First-principles data

cyclo[C(C)CCHCHCH]_ad → CCHCHCHCC_ad on the (111) surface of Ir | RPBE//rev-vdW-DF2 (remark: not checked against measurements) | reaction energy at infinite separation of the adsorbed species: -0.51 eV